Relaxed structures from a DFT study of C on Ge's site next to a vacancy of Ge in Ge (Fd-3m)

They can include metastable forms and reference structures, such as a clean host or a free molecule. Learned potentials proposed many of the starting structures, and made any amorphous part.

A periodic cell (CGe254), relaxed in r2SCAN:
255
Lattice="-11.352 11.352 11.352 11.352 -11.352 11.352 11.352 11.352 -11.352" pbc="T T T"
Ge 12.779 7.115 -7.086
Ge 9.938 9.94 -7.092
Ge 8.518 5.682 -5.681
Ge 14.195 5.686 -5.672
Ge 11.366 8.538 -5.671
Ge 8.511 11.356 -5.675
Ge 5.676 14.19 -5.676
Ge 7.097 4.259 -4.258
Ge 9.94 7.108 -4.255
Ge 7.09 9.933 -4.263
Ge 4.256 12.769 -4.256
Ge 2.836 2.837 -2.836
Ge 14.187 2.84 -2.839
Ge 5.668 5.669 -2.84
Ge 11.351 5.675 -2.841
Ge 2.837 8.509 -2.836
Ge 8.499 8.507 -2.84
Ge 14.176 8.517 -2.818
Ge 5.673 11.348 -2.835
Ge 11.315 11.324 -2.81
Ge 2.837 14.198 -2.83
Ge 8.512 14.189 -2.843
Ge 1.419 1.416 -1.414
Ge 7.094 1.419 -1.415
Ge 12.768 1.417 -1.417
Ge 18.455 1.419 -1.414
Ge 4.256 4.251 -1.414
Ge 9.934 4.254 -1.426
Ge 15.611 4.26 -1.425
Ge 1.423 7.088 -1.411
Ge 7.085 7.09 -1.423
Ge 12.764 7.088 -1.415
Ge 4.254 9.926 -1.413
Ge 9.9 9.917 -1.404
Ge 1.419 12.771 -1.418
Ge 7.09 12.776 -1.419
Ge 4.255 15.629 -1.402
Ge 1.413 18.448 -1.415
Ge 2.841 0.005 0.006
Ge 8.507 0.005 0.018
Ge 19.878 -0.004 0.008
Ge 0.039 2.84 0.04
Ge 5.68 2.84 0.009
Ge 11.347 2.841 0.005
Ge 17.027 2.838 -0.005
Ge 2.843 5.667 0.015
Ge 8.521 5.683 -0.014
Ge 14.193 5.676 -0.002
Ge 0.004 8.512 0.002
Ge 5.677 8.504 0.009
Ge 11.346 8.512 0.001
Ge 2.837 11.35 0.005
Ge 8.499 11.354 0.006
Ge 5.671 14.196 0.004
Ge 2.835 17.059 0.027
Ge 0.003 19.87 0.009
Ge 1.426 -1.407 1.438
Ge -1.4 1.421 1.44
Ge 4.256 1.423 1.429
Ge 9.924 1.423 1.431
Ge 15.61 1.416 1.414
Ge 7.112 4.27 1.41
Ge 12.779 4.254 1.415
Ge -1.408 7.09 1.423
Ge 4.261 7.078 1.435
Ge 9.934 7.095 1.418
Ge 1.423 9.924 1.425
Ge 7.085 9.937 1.423
Ge 12.764 9.928 1.425
Ge 4.254 12.773 1.421
Ge 1.399 15.614 1.402
Ge 7.076 -1.35 1.495
Ge 1.482 4.242 1.488
Ge 11.342 0.002 2.843
Ge 17.028 -0.016 2.821
Ge 14.193 2.834 2.837
Ge 19.86 2.838 2.834
Ge 8.512 2.864 2.849
Ge 0.014 5.666 2.847
Ge 11.371 5.686 2.828
Ge -2.832 8.513 2.834
Ge 2.843 8.499 2.846
Ge 8.522 8.528 2.831
Ge -0.003 11.347 2.83
Ge 5.668 11.353 2.844
Ge 2.825 14.195 2.828
Ge 0 17.039 2.835
Ge 2.849 -2.754 2.918
Ge 8.503 -2.816 2.851
Ge 0.031 0.011 2.873
Ge 5.662 0.117 2.948
Ge 2.935 2.826 2.939
Ge 5.702 5.663 2.851
Ge 15.607 -1.437 4.236
Ge 18.443 1.412 4.249
Ge 9.953 4.273 4.24
Ge 7.112 7.103 4.244
Ge 7.084 -4.235 4.267
Ge 12.751 -4.24 4.251
Ge 9.87 -1.353 4.273
Ge 1.473 1.417 4.337
Ge 12.771 1.418 4.256
Ge -1.433 4.262 4.252
Ge 15.608 4.257 4.256
Ge 1.482 7.026 4.271
Ge 12.779 7.098 4.259
Ge -1.396 9.91 4.257
Ge 4.256 9.928 4.263
Ge 9.934 9.939 4.259
Ge -4.251 12.765 4.252
Ge 1.416 12.771 4.252
Ge 7.097 12.771 4.254
Ge -1.42 15.613 4.251
Ge 4.251 15.614 4.254
Ge 4.241 -1.271 4.408
Ge 6.96 1.697 4.404
Ge 4.532 4.108 4.405
C 5.997 3.155 5.359
Ge 8.512 5.664 5.649
Ge 8.51 -5.663 5.677
Ge 14.177 -5.667 5.67
Ge 5.673 -2.798 5.697
Ge 11.317 -2.801 5.671
Ge 17.023 -2.842 5.669
Ge 14.189 -0.009 5.668
Ge 8.421 0.1 5.695
Ge 11.351 2.841 5.672
Ge -0.01 2.85 5.663
Ge 2.935 5.574 5.688
Ge -2.844 5.68 5.675
Ge 14.193 5.676 5.68
Ge -5.677 8.518 5.676
Ge 0.039 8.474 5.674
Ge 5.68 8.504 5.673
Ge 11.347 8.508 5.672
Ge -2.825 11.339 5.672
Ge 2.836 11.349 5.677
Ge 8.512 11.353 5.68
Ge -0.002 14.19 5.671
Ge 5.678 14.195 5.675
Ge 2.919 0.234 5.981
Ge 6.96 4.109 6.816
Ge 7.101 -7.091 7.1
Ge 12.768 -7.09 7.095
Ge 15.606 -4.259 7.092
Ge 4.253 -4.237 7.102
Ge 9.923 -4.24 7.096
Ge 1.435 -1.38 7.121
Ge 7.041 -1.352 7.131
Ge 12.77 -1.42 7.094
Ge -1.412 1.417 7.096
Ge 9.936 1.42 7.093
Ge 1.473 4.176 7.097
Ge -4.261 4.265 7.102
Ge 12.771 4.257 7.095
Ge -7.094 7.099 7.097
Ge -1.4 7.074 7.092
Ge 4.256 7.085 7.09
Ge 9.924 7.082 7.091
Ge -4.249 9.927 7.094
Ge 1.419 9.928 7.098
Ge 7.094 9.928 7.094
Ge 12.768 9.931 7.096
Ge -7.093 12.77 7.094
Ge -1.419 12.769 7.093
Ge 4.258 12.772 7.095
Ge 1.419 15.612 7.089
Ge 2.919 2.532 8.279
Ge 5.49 0.111 8.402
Ge 8.421 2.819 8.413
Ge 5.662 5.565 8.397
Ge 8.527 -8.51 8.527
Ge 5.676 -5.667 8.51
Ge 11.349 -5.668 8.518
Ge 8.499 -2.807 8.511
Ge 11.354 0.002 8.512
Ge 0.031 5.64 8.503
Ge -5.676 5.693 8.53
Ge 11.342 5.671 8.512
Ge -8.516 8.514 8.518
Ge -2.826 8.506 8.518
Ge 2.841 8.507 8.509
Ge 8.507 8.496 8.508
Ge -5.673 11.349 8.516
Ge -0.004 11.35 8.517
Ge 5.68 11.349 8.516
Ge 11.348 11.349 8.516
Ge -2.84 14.186 8.512
Ge 4.241 4.105 9.784
Ge 7.098 -4.247 9.928
Ge 4.264 -1.4 9.914
Ge 9.937 -1.418 9.931
Ge 1.436 1.392 9.894
Ge 7.041 1.382 9.866
Ge 9.87 4.24 9.867
Ge -1.414 4.254 9.925
Ge 7.076 7.019 9.863
Ge 1.427 7.076 9.92
Ge -7.096 9.936 9.939
Ge -1.423 9.931 9.942
Ge 4.256 9.927 9.929
Ge 9.929 9.924 9.934
Ge 9.956 -7.096 9.956
Ge -4.259 7.119 9.958
Ge 5.678 -2.831 11.345
Ge 2.824 -0.021 11.348
Ge 8.499 0.003 11.321
Ge 0.014 2.833 11.328
Ge 5.672 2.816 11.311
Ge 11.317 2.842 11.315
Ge 2.85 5.596 11.267
Ge 8.503 5.662 11.329
Ge 0.003 8.505 11.348
Ge 5.678 8.468 11.305
Ge 8.52 -5.673 11.353
Ge -2.836 5.683 11.354
Ge -5.674 8.56 11.397
Ge 2.836 11.348 11.351
Ge 7.084 4.246 12.748
Ge 4.256 7.046 12.719
Ge 7.093 9.908 12.746
Ge 7.092 -7.092 12.765
Ge 4.257 -4.253 12.766
Ge 7.098 -1.415 12.761
Ge -1.412 1.416 12.758
Ge 4.253 1.411 12.75
Ge 9.923 1.418 12.754
Ge 1.427 4.248 12.75
Ge -4.258 4.265 12.772
Ge -7.096 7.146 12.819
Ge -1.425 7.106 12.775
Ge 9.927 7.09 12.759
Ge 1.413 9.928 12.77
Ge 5.676 -5.674 14.188
Ge 2.841 -2.837 14.19
Ge -0.001 0.003 14.19
Ge 5.676 0.004 14.18
Ge -2.834 2.842 14.184
Ge 2.843 2.833 14.179
Ge 8.51 2.837 14.176
Ge -5.678 5.691 14.199
Ge 0 5.679 14.179
Ge 5.674 5.666 14.175
Ge 2.835 8.487 14.158
Ge 8.516 8.511 14.183
Ge 7.092 -4.251 15.606
Ge 4.259 -1.413 15.605
Ge 1.419 1.425 15.606
Ge -1.42 4.263 15.604
Ge 4.251 4.26 15.603
Ge 7.094 7.093 15.601
Ge 2.835 0.001 17.025
Ge -0.002 2.842 17.028
Ge 5.678 2.839 17.023
Ge -1.419 1.421 18.449

A periodic cell (CGe254), relaxed in r2SCAN:
255
Lattice="-11.352 11.352 11.352 11.352 -11.352 11.352 11.352 11.352 -11.352" pbc="T T T"
Ge 12.765 9.932 -9.927
Ge 14.188 8.511 -8.509
Ge 11.336 11.355 -8.519
Ge 12.764 7.093 -7.087
Ge 9.905 9.939 -7.106
Ge 8.409 11.366 -5.775
Ge 8.517 5.674 -5.667
Ge 14.189 5.671 -5.66
Ge 11.336 8.515 -5.674
Ge 7.079 9.937 -4.282
Ge 9.868 12.768 -4.317
Ge 7.02 15.589 -4.34
Ge 12.785 4.242 -4.226
Ge 7.123 4.251 -4.228
Ge 18.437 4.26 -4.241
Ge 9.937 7.087 -4.245
Ge 15.606 7.092 -4.244
Ge 12.76 9.914 -4.243
Ge 8.508 8.517 -2.851
Ge 11.311 11.35 -2.873
Ge 8.461 14.19 -2.889
Ge 5.671 17.022 -2.857
Ge 2.837 2.834 -2.83
Ge 8.564 2.838 -2.786
Ge 14.221 2.838 -2.785
Ge 19.849 2.84 -2.822
Ge 5.68 5.683 -2.843
Ge 11.366 5.666 -2.815
Ge 14.181 8.484 -2.804
Ge 5.67 11.352 -2.848
Ge 1.412 1.421 -1.41
Ge 7.103 1.416 -1.413
Ge 18.41 1.431 -1.383
Ge 15.666 4.206 -1.35
Ge 4.256 4.262 -1.422
Ge 12.786 7.035 -1.354
Ge 7.104 7.09 -1.422
Ge 4.259 9.931 -1.425
Ge 9.928 9.928 -1.427
Ge 1.427 12.77 -1.427
Ge 7.088 12.768 -1.428
Ge 4.257 15.608 -1.426
Ge 1.422 18.447 -1.414
Ge 10.015 4.237 -1.345
Ge 12.951 1.4 -1.241
Ge 2.833 -0.003 0.003
Ge 8.523 0 0.006
Ge 5.678 2.84 -0.002
Ge 2.832 5.687 -0.012
Ge 8.532 5.67 0.004
Ge 5.678 8.509 -0.003
Ge 11.354 8.508 -0.002
Ge 8.51 11.35 -0.006
Ge 2.841 11.35 -0.003
Ge 0.009 14.18 0.002
Ge 5.677 14.192 -0.003
Ge 2.841 17.025 0.002
Ge -0.004 19.864 0.004
Ge 16.887 2.654 0.138
Ge 11.474 2.83 0.125
Ge 14.211 5.588 0.091
Ge 14.531 0.068 0.285
Ge 12.849 -1.383 1.417
Ge 4.255 1.421 1.419
Ge 9.948 1.417 1.419
Ge 21.257 1.412 1.412
Ge 18.376 4.205 1.361
Ge 1.411 4.263 1.415
Ge 7.101 4.256 1.419
Ge 4.253 7.095 1.417
Ge 9.944 7.091 1.421
Ge 1.416 9.932 1.42
Ge 7.094 9.931 1.417
Ge -1.415 12.767 1.423
Ge 4.256 12.773 1.42
Ge 9.925 12.77 1.415
Ge 1.417 15.61 1.421
Ge 12.936 4.119 1.708
Ge 16.741 0.067 2.497
Ge 8.554 -2.8 2.839
Ge 19.837 -2.828 2.832
Ge 5.678 -0.001 2.834
Ge 11.461 0.101 2.822
Ge 2.83 2.839 2.839
Ge 8.526 2.842 2.837
Ge 19.812 2.838 2.806
Ge 16.936 5.588 2.815
Ge -0.017 5.671 2.838
Ge 5.673 5.673 2.834
Ge 2.832 8.511 2.839
Ge 8.516 8.512 2.841
Ge -0.008 11.339 2.846
Ge 5.672 11.349 2.842
Ge -2.832 14.183 2.848
Ge 2.836 14.191 2.845
Ge 8.506 14.186 2.838
Ge -0.006 17.029 2.844
Ge 11.366 5.682 2.857
C 13.895 3.16 3.132
Ge 18.268 1.399 4.076
Ge 12.958 1.698 4.069
Ge 15.319 4.119 4.09
Ge 10.005 -1.355 4.239
Ge 15.61 -1.384 4.18
Ge 7.102 1.418 4.248
Ge -1.451 4.242 4.242
Ge 7.116 -4.234 4.256
Ge 4.255 -1.42 4.259
Ge 1.409 1.411 4.258
Ge 4.254 4.258 4.258
Ge 9.937 4.27 4.261
Ge 1.41 7.093 4.263
Ge 7.089 7.095 4.253
Ge 12.756 7.115 4.272
Ge -1.434 9.914 4.267
Ge 4.25 9.931 4.262
Ge 9.927 9.942 4.255
Ge -4.236 12.768 4.283
Ge 1.417 12.763 4.266
Ge 7.086 12.773 4.263
Ge -1.415 15.604 4.27
Ge 4.26 15.615 4.264
Ge 17.013 -2.817 5.642
Ge 14.205 0.101 5.566
Ge 16.902 2.83 5.553
Ge 11.378 2.856 5.649
Ge 8.512 -5.67 5.681
Ge 5.679 -2.837 5.68
Ge 11.363 -2.823 5.664
Ge 2.829 -0.013 5.684
Ge 8.53 0.006 5.665
Ge -0.023 2.834 5.662
Ge 5.673 2.828 5.666
Ge -2.862 5.666 5.661
Ge 2.831 5.677 5.681
Ge 8.504 5.681 5.679
Ge 14.17 5.682 5.661
Ge -5.675 8.508 5.673
Ge -0.002 8.515 5.691
Ge 5.671 8.512 5.679
Ge 11.341 8.538 5.686
Ge -2.804 11.35 5.716
Ge 2.842 11.355 5.691
Ge 8.508 11.356 5.679
Ge -5.658 14.187 5.697
Ge 0.013 14.186 5.697
Ge 5.669 14.189 5.689
Ge 12.788 -1.355 7.023
Ge 12.765 -7.103 7.106
Ge 9.936 -4.247 7.091
Ge 15.607 -4.247 7.078
Ge 7.102 -1.414 7.086
Ge 4.252 1.415 7.09
Ge 9.955 1.422 7.072
Ge 15.608 1.417 7.079
Ge 7.093 4.242 7.085
Ge 1.405 4.252 7.09
Ge 12.766 4.27 7.09
Ge -1.432 7.087 7.09
Ge 4.256 7.098 7.108
Ge 9.935 7.092 7.092
Ge 15.606 7.091 7.083
Ge -4.25 9.928 7.099
Ge 1.429 9.939 7.122
Ge 7.097 9.925 7.093
Ge -7.092 12.77 7.102
Ge 4.263 12.764 7.122
Ge 9.922 12.771 7.105
Ge -1.36 12.768 7.159
Ge 5.672 -5.673 8.541
Ge 11.346 -5.67 8.516
Ge 8.518 -2.827 8.509
Ge 14.188 -2.8 8.473
Ge 5.676 0.001 8.507
Ge 11.362 0.006 8.497
Ge 2.827 2.831 8.507
Ge 8.526 2.838 8.501
Ge 14.19 2.842 8.501
Ge -0.01 5.674 8.51
Ge 5.673 5.657 8.505
Ge 11.348 5.681 8.523
Ge -2.826 8.517 8.52
Ge 2.843 8.524 8.542
Ge 8.513 8.506 8.514
Ge 14.186 8.512 8.512
Ge -5.671 11.35 8.517
Ge 5.693 11.338 8.528
Ge 0.098 11.367 8.618
Ge 9.916 -7.092 9.942
Ge 7.093 -4.245 9.934
Ge 12.771 -4.234 9.911
Ge 4.254 -1.417 9.93
Ge 9.941 -1.413 9.925
Ge 1.392 1.416 9.911
Ge 7.102 1.414 9.925
Ge 4.25 4.246 9.93
Ge 9.942 4.242 9.934
Ge -1.449 4.251 9.904
Ge -4.255 7.09 9.923
Ge 1.419 7.092 9.939
Ge 7.112 7.051 9.915
Ge -7.094 9.931 9.934
Ge -1.395 9.937 9.948
Ge 9.934 9.925 9.93
Ge 4.279 9.94 9.98
Ge 11.347 -2.837 11.348
Ge 2.826 0.001 11.341
Ge -0.022 2.835 11.333
Ge 5.679 2.834 11.348
Ge -2.833 5.683 11.347
Ge -5.674 8.509 11.349
Ge 5.706 8.467 11.321
Ge 8.499 11.338 11.335
Ge 11.338 -8.515 11.359
Ge 8.485 -5.674 11.355
Ge 5.673 -2.827 11.354
Ge 8.52 0.001 11.351
Ge 2.837 5.669 11.356
Ge 8.523 5.657 11.354
Ge 0.034 8.536 11.366
Ge 7.047 9.94 12.749
Ge 4.257 -4.255 12.77
Ge 9.918 -4.26 12.773
Ge 1.417 -1.419 12.77
Ge 7.097 -1.417 12.773
Ge 4.257 1.415 12.77
Ge 1.408 4.247 12.763
Ge 7.097 4.246 12.777
Ge -4.255 4.263 12.771
Ge -7.094 7.095 12.774
Ge -1.402 7.105 12.772
Ge 4.258 7.092 12.769
Ge 9.919 7.098 12.771
Ge -4.252 9.931 12.768
Ge 8.479 -2.868 14.198
Ge 2.835 -2.836 14.192
Ge -0.003 0.004 14.186
Ge 5.686 0.001 14.201
Ge 2.836 2.837 14.191
Ge -5.665 5.687 14.195
Ge -0.008 5.664 14.19
Ge 5.672 5.669 14.19
Ge 2.82 8.491 14.207
Ge 7.029 -4.317 15.592
Ge 4.258 -1.418 15.611
Ge 1.415 1.416 15.612
Ge -1.431 4.249 15.614
Ge 4.265 4.247 15.619
Ge 1.409 7.068 15.618
Ge 7.088 7.092 15.609
Ge 2.841 0.004 17.03
Ge -0.006 2.838 17.033
Ge 2.837 5.665 17.036
Ge 1.42 -1.41 18.453
Ge -0.004 0.004 19.871

A periodic cell (CGe254, charge -1, net moment 1 μB), relaxed in r2SCAN:
255
Lattice="-11.352 11.352 11.352 11.352 -11.352 11.352 11.352 11.352 -11.352" pbc="T T T"
Ge 12.764 9.932 -9.926
Ge 14.188 8.512 -8.51
Ge 11.333 11.359 -8.523
Ge 12.767 7.092 -7.086
Ge 9.906 9.941 -7.109
Ge 8.406 11.369 -5.783
Ge 8.517 5.677 -5.67
Ge 14.192 5.672 -5.656
Ge 11.337 8.516 -5.676
Ge 7.081 9.939 -4.284
Ge 9.868 12.767 -4.322
Ge 7.021 15.587 -4.344
Ge 12.795 4.238 -4.219
Ge 7.124 4.253 -4.23
Ge 9.94 7.087 -4.245
Ge 12.764 9.913 -4.243
Ge 8.509 8.518 -2.852
Ge 11.312 11.35 -2.875
Ge 8.464 14.191 -2.89
Ge 5.671 17.02 -2.861
Ge 2.834 2.832 -2.829
Ge 8.566 2.839 -2.789
Ge 14.239 2.847 -2.769
Ge 19.843 2.831 -2.816
Ge 5.679 5.68 -2.84
Ge 11.371 5.666 -2.815
Ge 17.018 5.676 -2.813
Ge 14.186 8.48 -2.806
Ge 5.672 11.354 -2.849
Ge 1.408 1.421 -1.409
Ge 7.105 1.418 -1.415
Ge 18.382 1.494 -1.356
Ge 4.256 4.261 -1.421
Ge 12.795 7.03 -1.351
Ge 7.106 7.089 -1.422
Ge 4.261 9.932 -1.427
Ge 9.931 9.927 -1.426
Ge 1.429 12.771 -1.428
Ge 7.09 12.77 -1.429
Ge 4.256 15.609 -1.427
Ge 1.418 18.452 -1.413
Ge 10.019 4.235 -1.346
Ge 15.713 4.202 -1.34
Ge 12.969 1.396 -1.234
Ge 2.832 -0.003 0.001
Ge 8.525 0.002 0.004
Ge 5.679 2.841 -0.001
Ge 2.831 5.688 -0.013
Ge 8.537 5.668 0.004
Ge 5.679 8.509 -0.003
Ge 11.359 8.505 -0.003
Ge 2.844 11.352 -0.003
Ge 8.512 11.35 -0.006
Ge 0.01 14.181 0
Ge 5.677 14.193 -0.004
Ge 2.84 17.027 0
Ge 11.476 2.819 0.119
Ge 14.231 5.576 0.08
Ge 16.788 2.586 0.23
Ge 14.526 0.039 0.306
Ge 18.361 4.197 1.315
Ge 12.842 -1.394 1.421
Ge 4.255 1.422 1.416
Ge 9.95 1.415 1.422
Ge 21.251 1.416 1.409
Ge 1.408 4.263 1.412
Ge 7.103 4.256 1.419
Ge 4.254 7.095 1.417
Ge 9.949 7.088 1.422
Ge 1.419 9.934 1.417
Ge 7.096 9.93 1.418
Ge -1.415 12.767 1.422
Ge 4.259 12.773 1.42
Ge 9.926 12.771 1.416
Ge 1.418 15.611 1.42
Ge 12.932 4.126 1.689
Ge 16.719 0.033 2.506
Ge 8.554 -2.801 2.839
Ge 19.834 -2.822 2.826
Ge 5.678 0 2.831
Ge 11.456 0.087 2.824
Ge 2.829 2.841 2.836
Ge 8.529 2.842 2.837
Ge 19.794 2.845 2.787
Ge 16.945 5.576 2.796
Ge -0.022 5.671 2.835
Ge 5.675 5.675 2.835
Ge 2.832 8.512 2.839
Ge 8.521 8.51 2.841
Ge -0.006 11.34 2.845
Ge 5.674 11.349 2.843
Ge -2.831 14.185 2.847
Ge 2.839 14.193 2.845
Ge 8.504 14.185 2.841
Ge -0.006 17.032 2.842
Ge 11.372 5.675 2.858
C 13.873 3.162 3.154
Ge 18.26 1.393 4.059
Ge 12.926 1.689 4.102
Ge 15.338 4.126 4.096
Ge 10.004 -1.358 4.243
Ge 15.609 -1.398 4.191
Ge 7.103 1.419 4.246
Ge -1.46 4.237 4.232
Ge 18.44 -4.254 4.254
Ge 7.119 -4.233 4.256
Ge 4.258 -1.417 4.255
Ge 1.408 1.413 4.256
Ge 4.255 4.259 4.258
Ge 9.932 4.275 4.265
Ge 1.408 7.091 4.26
Ge 7.089 7.099 4.257
Ge 12.756 7.118 4.271
Ge -1.434 9.913 4.264
Ge 4.249 9.932 4.263
Ge 9.926 9.944 4.258
Ge -4.235 12.767 4.281
Ge 1.419 12.764 4.266
Ge 7.085 12.772 4.267
Ge -1.413 15.605 4.27
Ge 4.264 15.615 4.267
Ge 14.203 0.086 5.572
Ge 16.908 2.819 5.551
Ge 8.512 -5.673 5.681
Ge 5.678 -2.833 5.676
Ge 11.36 -2.831 5.667
Ge 17.012 -2.824 5.652
Ge 2.83 -0.011 5.681
Ge 8.53 0.006 5.665
Ge -0.025 2.837 5.657
Ge 5.675 2.829 5.665
Ge 11.372 2.861 5.656
Ge -2.863 5.666 5.656
Ge 2.833 5.68 5.681
Ge 8.504 5.683 5.68
Ge 14.169 5.675 5.656
Ge 0 8.516 5.691
Ge 5.674 8.518 5.682
Ge 11.342 8.534 5.685
Ge -2.801 11.35 5.715
Ge 2.847 11.359 5.693
Ge 8.51 11.357 5.683
Ge -5.658 14.188 5.695
Ge 0.018 14.189 5.699
Ge 5.673 14.192 5.696
Ge 12.784 -1.358 7.023
Ge 7.093 -7.085 7.111
Ge 12.766 -7.102 7.105
Ge 4.266 -4.257 7.104
Ge 15.607 -4.251 7.082
Ge 9.937 -4.246 7.091
Ge 7.106 -1.412 7.085
Ge 4.253 1.415 7.09
Ge 9.953 1.424 7.074
Ge 15.605 1.415 7.077
Ge 7.093 4.245 7.086
Ge 1.405 4.253 7.088
Ge 12.762 4.275 7.096
Ge -1.432 7.087 7.087
Ge 4.258 7.102 7.11
Ge 9.931 7.098 7.096
Ge 15.605 7.088 7.079
Ge -4.25 9.927 7.096
Ge 1.432 9.941 7.121
Ge 7.092 9.936 7.103
Ge -7.093 12.771 7.101
Ge 4.266 12.768 7.128
Ge 9.921 12.78 7.106
Ge -1.355 12.767 7.159
Ge 11.346 -5.673 8.516
Ge 8.516 -2.829 8.511
Ge 14.188 -2.801 8.474
Ge 5.678 -0.001 8.507
Ge 11.362 0.005 8.498
Ge 2.828 2.833 8.506
Ge 8.527 2.837 8.5
Ge 14.19 2.842 8.499
Ge -0.007 5.677 8.51
Ge 5.675 5.657 8.504
Ge 11.347 5.683 8.524
Ge -2.824 8.518 8.518
Ge 2.849 8.532 8.546
Ge 8.513 8.51 8.514
Ge 14.185 8.51 8.507
Ge -5.67 11.35 8.515
Ge 5.707 11.36 8.543
Ge 11.343 11.357 8.518
Ge 0.106 11.37 8.621
Ge 9.915 -7.085 9.934
Ge 7.101 -4.248 9.926
Ge 12.77 -4.233 9.908
Ge 4.257 -1.42 9.931
Ge 9.942 -1.412 9.922
Ge 1.394 1.415 9.91
Ge 7.103 1.415 9.924
Ge 4.25 4.25 9.93
Ge 9.941 4.245 9.934
Ge -1.447 4.253 9.903
Ge -4.255 7.09 9.921
Ge 1.422 7.098 9.939
Ge 7.112 7.054 9.915
Ge -7.095 9.93 9.931
Ge -1.392 9.94 9.946
Ge 9.923 9.937 9.935
Ge 4.291 9.951 9.98
Ge 11.35 -2.834 11.349
Ge 2.828 -0.001 11.34
Ge 8.52 -0.001 11.349
Ge -0.02 2.836 11.333
Ge 5.681 2.833 11.346
Ge -2.835 5.681 11.348
Ge -5.674 8.509 11.348
Ge 5.707 8.467 11.321
Ge 8.482 11.36 11.321
Ge 11.331 -8.512 11.354
Ge 8.485 -5.68 11.361
Ge 5.676 -2.837 11.351
Ge 2.839 5.671 11.356
Ge 8.523 5.657 11.352
Ge 0.027 8.531 11.368
Ge 11.344 8.518 11.353
Ge 7.047 9.95 12.739
Ge 4.257 -4.256 12.77
Ge 9.921 -4.259 12.761
Ge 1.417 -1.418 12.77
Ge 7.096 -1.42 12.77
Ge 4.26 1.417 12.767
Ge 1.41 4.25 12.762
Ge 7.096 4.25 12.777
Ge -4.255 4.262 12.771
Ge -7.093 7.095 12.773
Ge -1.404 7.103 12.772
Ge 4.256 7.098 12.771
Ge 9.917 7.101 12.769
Ge -4.249 9.933 12.766
Ge 8.481 -2.872 14.194
Ge 2.837 -2.838 14.19
Ge -0.002 0.003 14.187
Ge 5.687 -0.001 14.199
Ge 2.839 2.835 14.188
Ge -5.664 5.689 14.196
Ge -0.011 5.66 14.192
Ge 5.672 5.671 14.189
Ge 2.812 8.482 14.216
Ge 7.026 -4.322 15.584
Ge 4.257 -1.418 15.61
Ge 1.417 1.42 15.61
Ge -1.429 4.25 15.613
Ge 4.265 4.25 15.618
Ge 1.408 7.062 15.619
Ge 5.678 -2.847 17.02
Ge 2.84 0.003 17.029
Ge -0.005 2.834 17.032
Ge 2.835 5.66 17.038
Ge 1.416 -1.408 18.453
